r2SCAN with HSE06 band edges predicts that Zr on Lu's site in Lu3Al5O12 [Ia-3d] (in the growth that favours it most) has an energy of formation for net charge +1 with the electron chemical potential at the VBM of -4.26 eV, an energy of formation for net charge 0 with the electron chemical potential at the VBM of 0.78 eV and an energy of formation for net charge -1 with the electron chemical potential at the VBM of 7.17 eV. r²SCAN gives a tetragonal CaPd2F11(112) slab [No. 140] (F-terminated, with 2 F, 2 F and Pd beneath) (remark: The work function lies outside the usual range, so it may be wrong) a work function of 9.31 eV. r2SCAN with HSE06 band edges predicts that Ru(i) in triclinic Ru3Al2Si3 [No. 2] (Δμ at the growth limit of lowest defect ΔHf) has an energy of formation for net charge +2 with the electron chemical potential at the VBM of 2.65 eV, an energy of formation for net charge +1 with the electron chemical potential at the VBM of 2.59 eV, an energy of formation for net charge 0 with the electron chemical potential at the VBM of 2.73 eV, an energy of formation for net charge -1 with the electron chemical potential at the VBM of 3.08 eV, an energy of formation for net charge -3 with the electron chemical potential at the VBM of 4.51 eV and an energy of formation for net charge -4 with the electron chemical potential at the VBM of 5.27 eV. r²SCAN predicts that a tetragonal FeSb2O6(001) slab [No. 136] (terminated by half a layer of FeO2, with SbO2 beneath) has a magnetic moment within the atomic spheres of the uppermost Fe atoms of 3.57 μ_B. r2SCAN+rVV10 gives the (010) surface of Si2Se [Cmcm] (ending in Se over Si) a displacement of surface selenium atoms away from the middle of the slab of 0.00 Å. r2SCAN+rVV10 gives the (101) surface of MgGeSb2 [I-42d] (ending in Sb over Mg and, on the other side, ending in Mg over Sb) a mean E_surf of 0.73 J/m2 and an average isotropic surface stress (positive = tensile) of 1.2 N/m. r²SCAN predicts that the (010) surface of NaYGeO4 [Pnma] (ending in half a plane of Na over O) has a surface energy of 0.97 J/m2. r²SCAN gives a dilute Pt solute in C54 TiGe2 [Fddd] (remark: it replaces Ge; with a chemical potential of 0.0 eV for the replaced atom) a heat of solution with respect to the pure elemental solute of 0.05 eV.